DFT results

| Crystal | Theory | Remark | Decadic logarithm of the forward rate coefficient in s⁻¹ at 200 °C | Decadic logarithm of the forward rate coefficient in s⁻¹ at 300 °C | Decadic logarithm of the forward rate coefficient in s⁻¹ at 400 °C |
|---|---|---|---|---|---|
| dissociation of adsorbed SiFI into adsorbed SiI and an adsorbed F atom on Si-terminated IrSi(011) (axes b < a < c) | harmonic transition-state theory on r2SCAN+rVV10//rev-vdW-DF2 | the same calculation in rev-vdW-DF2 missed its lab check on barriers | 6.4 | 7.5 | 8.3 |
| MoO2I* → MoO2* + I* on the Si-terminated (10-11) surface of hexagonal MoSi2 | harmonic transition-state theory on r2SCAN+rVV10//rev-vdW-DF2 | the same calculation in rev-vdW-DF2 missed its lab check on barriers; the barrier may be too low, as DFT didn't follow the whole path | 4.6 | 5.9 | 6.9 |